{"formula": "monoclinic Ge2Se3Sn2Te", "sg": "Pm", "xc": "rev-vdW-DF2", "volume [Å³/atom]": 26.5}
{"formula": "Cd2O4Sn", "case": "(010) thin film, ~10 Å thick, outermost Cd replaced by Ge", "xc": "DFT-PBEsol", "mean distance to the nearest neighbour [Å]": 2.066, "height between the outermost atoms [Å]": 8.681}
{"formula": "Hf2S10Zr3", "case": "isolated sheet", "xc": "DFT (r2SCAN)", "lattice constant a [Å]": 3.676, "lattice constant b [Å]": 31.82, "height between the outermost atoms [Å]": 2.893}
{"formula": "KRb3Hg2O4", "sg": "Amm2", "xc": "DFT-PBE", "mean electron effective mass [m_e]": 0.74}
{"formula": "orthorhombic GeHf2O8Sn", "sg": "Immm", "xc": "DFT (LDA)", "mean electron effective mass [m_e]": 0.33}
{"formula": "wurtzite CdO", "sg": "P63mc", "xc": "hybrid DFT (HSE06)", "calculated widest gap near the Fermi level [eV]": 1.211, "calculated gap between filled and empty levels [eV]": 1.211, "experiment": "CdO (Fm-3m): optical gap = 2.29 eV (polycrystal, direct, Burstein-shifted, electron concentration 0.9 to 1.6e20 cm-3, photocurrent quantum yield spectra)"}
{"formula": "trigonal HfS4Zr", "sg": "P-3m1", "case": "V_S^× (next to 3 Hf), 24-atom cell, chemical potentials of the pure elements", "xc": "MACE-MPA-0+D3(BJ) (machine-learned potential)", "formation energy [eV]": 3.72}
{"formula": "monoclinic In3SSe2", "sg": "Cm", "case": "isolated sheet, thickness 1 layer", "xc": "DFT (LDA)", "remark": "doubtful", "electron affinity [eV]": 4.48}